Si diffusion along the Σ3 (112)[1-10] symmetric tilt grain boundary in fcc Cu by PBEsol (remark: the same calculation in r2SCAN missed its lab check) → migration barrier of the pair of substitutional Si and a vacancy on Cu sites (along [1-10]) 0.60 eV, migration barrier of the pair of substitutional Si and a vacancy on Cu sites (along [11-1]) 0.88 eV, migration barrier of the Si interstitial or interstitialcy (along [1-10]) 0.48 eV, migration barrier of the Si interstitial or interstitialcy (along [11-1]) 0.70 eV